First-principles data

According to r2SCAN meta-GGA, the (0 0 1) face of rocksalt plutonium monoarsenide (11.5 Å film) (remark: doubtful: it includes the strain energy of another functional's geometry) has a surface formation energy of 0.69 J m⁻².
According to r2SCAN meta-GGA, the (10-11) surface of Ir4Rh [R-3m] (9.3 Å film) has a ⟨dNN⟩ of 2.627 Å, a film thickness measured between the outermost atomic centers of 8.527 Å and a shortest interatomic contact of 2.592 Å.